compound	space group	system	method	electron affinity χ [eV]
FeSn(PO₄)₂ (010) surface	P2₁/m, No. 11	2 O termination above FeSnP₂O₄, from the bulk band edges	r2SCAN+U	4.91
GaVO4	C2/m	(100) surface, ending in O over V, from the bulk band edges	DFT (r2SCAN)	6.76
CaAl₄O₇ (calcium dialuminate)	C2/c, No. 15	(100) slab, O termination above Al, from the bulk band edges	DFT (r2SCAN)	2.08
YCuS₂ (010) surface	P2₁2₁2₁, No. 19	S termination above S, from the bulk band edges	DFT (r2SCAN)	4.51
delafossite LuAgO2	R-3m	(01-12) surface, ending in O over LuAg, from the bulk band edges	DFT (r2SCAN)	2.99
ilmenite-type MgGeO3	R-3	(01-12) surface, ending in O over O and Mg, from the bulk band edges	hybrid DFT (HSE06)	2.08
BaPt₂S₃ (100) surface	P4₁2₁2, No. 92	Pt termination above S, from the bulk band edges	hybrid DFT (HSE06)	2.88
BaNi₂V₂O₈ (barium nickel vanadate)	R-3, No. 148	(0001) slab, half a plane of Ba termination above O, from the bulk band edges	r2SCAN+U	2.09
KEuPdO₃ (001) surface	C2/m, No. 12	K termination above O, from the bulk band edges	hybrid DFT (HSE06)	1.08
β-barium tetraborate (101) surface	-	B₂O₃ termination above BaO₂, from the bulk band edges	hybrid DFT (HSE06)	-1.19
ordered GeTe₀.₅S₀.₅ (10-1) surface	P2₁/m, No. 11	Ge termination above Te, from the bulk band edges	hybrid DFT (HSE06)	3.78
MnFeTe₂ (001) surface	P-4m2, No. 115	Te termination above MnFe, from the bulk band edges	hybrid DFT (HSE06)	3.97
Ba₄YSbO₈ (111) surface	Cmmm, No. 65	O termination above 2 Ba, from the bulk band edges	DFT (r2SCAN)	0.19
PtSnS (100) surface	Pca2₁, No. 29	SnS termination above Pt, from the bulk band edges	DFT (r2SCAN)	4.54
HfZrO4	P21	(001) surface, ending in O over O and Zr, from the bulk band edges	DFT (r2SCAN)	3.21
MgHgSn2As4	I-4	(001) surface, ending in half a plane of As over HgSn, from the bulk band edges	r2SCAN+rVV10	4.89
Ag₂HgSiSe₄ (103) surface	I-42m, No. 121	Se termination above Si, from the bulk band edges	hybrid DFT (HSE06)	5.03
o-zirconium(IV) nitride (100) surface	-	ZrN termination above N, from the bulk band edges	hybrid DFT (HSE06)	3.19
α-iron(III) fluoride (11-20) surface	-	2 F termination above F, from the bulk band edges	r2SCAN+U	7.00
BiPS₄ (bismuth thiophosphate)	Ibca, No. 73	(112) slab, S termination above S, half a plane of S and 2 S, from the bulk band edges	hybrid DFT (HSE06)	4.59
Sr2Si5N8	Pmn21	(001) surface, ending in Si over Sr, from the bulk band edges	hybrid DFT (HSE06)	-0.47
Sr3CaMn2O8	P4mm	(110) surface, ending in half a plane of O over Sr3CaMn2O4, from the bulk band edges	r2SCAN+U	4.64
zircon-type hafnium silicate (101) surface	-	Hf termination above 2 O, from the bulk band edges	DFT (r2SCAN)	0.47
Cs₂AgBiBr₆ (cesium silver bismuth bromide)	Fm-3m, No. 225	(110) slab, half a plane of Br termination above Cs₂AgBiBr₂, from the bulk band edges	r2SCAN+rVV10	4.24